Calculated properties

Within HSE06 hybrid DFT, an interstitial nitrogen atom (Nᵢ) in monoclinic HfO₂ in P2₁/c (remark: a lower state may be missing; the guest may have taken a host atom's site; the host's gap may be too narrow; this method missed its lab check) is found to have an ε(−1/−3) − E_v of 3.51 eV and an E_c − ε(−1/−3) of 2.17 eV.